Calculations on Hf2WPd [P4/mmm] (+3% uniaxial strain along [110]) with LDA+SOC yield a density of states within about 0.2 eV of the Fermi level of 0.715 states/eV per atom and a mean Fermi velocity of 3.739 10⁵ m/s.
Calculations on LuSc2InN [P4/mmm] with DFT-LDA yield a density of states within about 0.2 eV of the Fermi level of 0.453 states/eV per atom.
Calculations on NdTeSe2O [P4/nmm] with HSE yield a density of states within about 0.2 eV of the Fermi level of 0.477 states/eV per atom, a spin polarisation near the Fermi level of 73.98 % and a largest spin moment on one atom of 2.956 μB.
Calculations on SrPb4 [I4/mmm] with WC yield a density of states within about 0.2 eV of the Fermi level of 0.405 states/eV per atom.
With r2SCAN+D3(BJ)+SOC, we obtain for Mo2Si3C5 [R3m] (-1.5% uniaxial strain along [0001]) a density of states within about 0.2 eV of the Fermi level of 0.302 states/eV per atom.
Calculations on V6Ga2C [Immm] with r²SCAN yield a density of states within about 0.2 eV of the Fermi level of 0.620 states/eV per atom.
Calculations on Hf2V3Ag [R-3m] with revTPSS yield a density of states within about 0.2 eV of the Fermi level of 1.099 states/eV per atom.
Calculations on Ba3Al2Zn [P4/mmm] with AM05 yield a density of states within about 0.2 eV of the Fermi level of 0.774 states/eV per atom.
With GGA-PBEsol, we obtain for ZrTiPd2Cu2In2 [P-4m2] a density of states within about 0.2 eV of the Fermi level of 0.466 states/eV per atom, a shear modulus (Hill average) of 40.18 GPa, a Young's modulus (Hill average) of 110.5 GPa, an elastic constant C11 of 231.3 GPa, an elastic constant C12 of 72.38 GPa and an elastic constant C13 of 138.1 GPa.
Calculations on Zr2Ni2Sn [Cmmm] (+1.5% biaxial strain in the (010) plane) with DFT-LDA yield a density of states within about 0.2 eV of the Fermi level of 0.655 states/eV per atom, an energy relative to the unstrained cell of 5.724 meV/atom and a mean in-plane stress, positive in tension of 3.378 GPa.
With r2SCAN+SOC, we obtain for CoBiS [Pmn21] (+2.25% biaxial strain in the (010) plane) a density of states within about 0.2 eV of the Fermi level of 0.244 states/eV per atom, an energy relative to the unstrained cell of 10.28 meV/atom and a mean in-plane stress, positive in tension of 3.942 GPa.
Calculations on PdSiSO2 [Pmma] (at 4 GPa) with r²SCAN yield a density of states within about 0.2 eV of the Fermi level of 0.039 states/eV per atom.
Calculations on HfPtPd2 [P4/mmm] with GGA-PBEsol yield a density of states within about 0.2 eV of the Fermi level of 0.178 states/eV per atom, a mean Fermi velocity of 3.481 10⁵ m/s, a shear modulus (Hill average) of 104.5 GPa, a Young's modulus (Hill average) of 271.5 GPa, an elastic constant C11 of 332.4 GPa and an elastic constant C12 of 182.7 GPa.
Calculations on HfIrCu [Cmcm] with GGA-PBEsol yield a density of states within about 0.2 eV of the Fermi level of 0.574 states/eV per atom.
With WC, we obtain for Sc6TaSbO2 [Fm-3m] (on the lattice of Sc6TaNbO2) a density of states within about 0.2 eV of the Fermi level of 1.204 states/eV per atom.
Calculations on ordered Cd1.5Zn0.5Au [P4/mmm] with r²SCAN yield a density of states within about 0.2 eV of the Fermi level of 0.271 states/eV per atom, a Drude plasma energy (mean over directions) of 7.814 eV, a Drude plasma energy (in the basal plane) of 8.058 eV, a Drude plasma energy (along c) of 7.302 eV, a resistivity times mean free path, ρλ (mean over directions) of 10.82 10⁻¹⁶ Ω m² and a resistivity times mean free path, ρλ (in the basal plane) of 10.20 10⁻¹⁶ Ω m².
Calculations on Mg5Zn [P-6m2] with mBEEF yield a density of states within about 0.2 eV of the Fermi level of 0.329 states/eV per atom.
With HSE12s, we obtain for CdLa3O [Pm-3m] (+2% uniaxial strain along [110]) (remark: doubtful) a density of states within about 0.2 eV of the Fermi level of 0.574 states/eV per atom.
Calculations on V2ZrS5Te [P3m1] (on the lattice of V2MoS5Te) with r2SCAN+rVV10 yield a density of states within about 0.2 eV of the Fermi level of 0.332 states/eV per atom, a spin polarisation near the Fermi level of -44.05 % and a largest spin moment on one atom of 0.947 μB.
Calculations on MnSi [Pm-3m] with DFT-LDA yield a density of states within about 0.2 eV of the Fermi level of 0.905 states/eV per atom, a mean Fermi velocity of 4.276 10⁵ m/s, a shear modulus (Hill average) of 128.3 GPa, a Young's modulus (Hill average) of 330.8 GPa, an elastic constant C11 of 399.3 GPa and an elastic constant C12 of 192.9 GPa.
Calculations on Hf2ZrC2 [R-3m] with WC yield a density of states within about 0.2 eV of the Fermi level of 0.449 states/eV per atom.
With r²SCAN, we obtain for ZrTiFeAl3 [R3m] (remark: doubtful) a density of states within about 0.2 eV of the Fermi level of 0.739 states/eV per atom, a spin polarisation near the Fermi level of 19.53 % and a largest spin moment on one atom of 2.540 μB.
Calculations on TiNbSi2 [Immm] with GGA-PBEsol yield a density of states within about 0.2 eV of the Fermi level of 0.482 states/eV per atom, a mean Fermi velocity of 5.433 10⁵ m/s, a shear modulus (Hill average) of 69.68 GPa, a Young's modulus (Hill average) of 182.4 GPa, a Drude plasma energy (mean over directions) of 5.433 eV and a resistivity times mean free path, ρλ (mean over directions) of 10.90 10⁻¹⁶ Ω m².
With rSCAN, we obtain for W2GaC [P63/mmc] a density of states within about 0.2 eV of the Fermi level of 0.506 states/eV per atom.
With vdW-DF-cx, we obtain for Zr3Co [Cmcm] a density of states within about 0.2 eV of the Fermi level of 1.233 states/eV per atom.
Calculations on Sc3PdGa5 [P-62m] with r²SCAN yield a density of states within about 0.2 eV of the Fermi level of 0.247 states/eV per atom.
With mBEEF, we obtain for NiSe2 [P-3m1] (-2.4% biaxial strain in the (0001) plane) a density of states within about 0.2 eV of the Fermi level of 0.428 states/eV per atom and a mean Fermi velocity of 4.738 10⁵ m/s.
Calculations on ThCr2Si2-type SrRh2As2 with HSE12s yield a density of states within about 0.2 eV of the Fermi level of 0.352 states/eV per atom.
With PBEsol+SOC, we obtain for Ti3Mo2Ni [P4/mmm] a density of states within about 0.2 eV of the Fermi level of 1.094 states/eV per atom.
With WC, we obtain for YPd2ZnGa2 [P-3m1] a density of states within about 0.2 eV of the Fermi level of 0.426 states/eV per atom.
Calculations on BaMgAu [P4/nmm] with r2SCAN+rVV10 yield a density of states within about 0.2 eV of the Fermi level of 0.694 states/eV per atom.
Calculations on LaAgO3 [R-3c] with WC yield a density of states within about 0.2 eV of the Fermi level of 0.198 states/eV per atom.